PBEsol run on Ga2SeS, sheet, -2% biaxial strain in its plane (remark: without LO-TO splitting) finished: top zone-centre optical mode = 360 1/cm
rVV10 run on PbSnO2 (Cmc21), at 1.5 GPa finished: distance from O to its farthest first-shell neighbor = 2.523 Å, (V − V0)/V0 = -3.915 %
MACE-MPA-0 (machine-learned potential) run on ordered Si0.5Ge0.5 (#156), under biaxial strain of +3% in the (11-20) plane finished: strain energy = 18.64 meV atom⁻¹, half-trace of the in-plane stress tensor (compression negative) = 4.354 GPa
r2SCAN run on NbCrCSi (R3m), at 6 GPa finished: DOS within ~0.2 eV of EF = 0.413 states/eV per atom, avg. Fermi velocity vF = 4.360 10⁵ m/s, spin polarization near EF = -7.68 %, largest atomic spin magnetic moment = 2.313 Bohr magnetons